TiO2(H): theory against experiment

Lattice constant a. Measurements give 10.161 Å (hollandite TiO2(H)) and 10.18 Å (TiO2-H (hollandite)). Calculations give 10.2 Å with r2SCAN.

Lattice constant c. Experiment gives 2.97 Å (hollandite TiO2(H)). Calculations give 2.96 Å with r2SCAN.

Density. Measurements give 3.46 g/cm³ (hollandite TiO2(H)). Calculations give 3.48 g/cm³ with r2SCAN+rVV10, 3.43 g/cm³ with r2SCAN+U, 3.45 g/cm³ with r2SCAN, 3.48 g/cm³ with r2SCANh, 3.48 g/cm³ with HSE06 and 3.36 g/cm³ with PBE.